Computed values

| Crystal | Space group | Method | Result |
|---|---|---|---|
| Y₆BTe₅ | C2/m | r2SCAN+rVV10 | unscreened plasma energy of free electrons 3.29 eV; least unscreened plasma energy over polarisations 3.21 eV; lowest plasmon 15.76 eV; sunlight absorbed by an opaque piece 66 %; daylight through a 10 nm film 60 %; width of hyperbolic range 0.00 eV |
| ScCu8Ga3 | P3m1 | r²SCAN | unscreened plasma energy of free electrons 3.93 eV; least unscreened plasma energy over polarisations 3.76 eV; lowest plasmon 14.06 eV; plasmonic quality −ε1/ε2 at 633 nm 0.72; sunlight absorbed by an opaque piece 28 %; daylight through a 10 nm film 18 % |
| V₂MoZn | P4/mmm | r²SCAN | unscreened plasma energy of free electrons 2.91 eV; least unscreened plasma energy over polarisations 2.60 eV; lowest plasmon 14.13 eV; sunlight absorbed by an opaque piece 39 %; daylight through a 10 nm film 14 %; width of hyperbolic range 0.00 eV |
| Ca3Cu4Zn2 | C2/m | r²SCAN | unscreened plasma energy of free electrons 4.96 eV; least unscreened plasma energy over polarisations 4.09 eV; lowest plasmon 11.24 eV; plasmonic quality −ε1/ε2 at 633 nm 1.0; sunlight absorbed by an opaque piece 28 %; daylight through a 10 nm film 35 % |